Simulation summary

r2SCAN+rVV10 run on H-terminated Ge(100)-(2×1) (one H per dimer atom), O atom (in HO3Ru; bonded to Ru) of reacted RuO4 (split into GeHO3Ru (with GeH from the slab, on Ge) and O (on Ge)), at a coverage of 0.78/nm² (remark: other products may be lower) finished: bond length O-Ru = 1.66 Å, height above the adsorbate-free surface's top heavy atom = 0.3 Å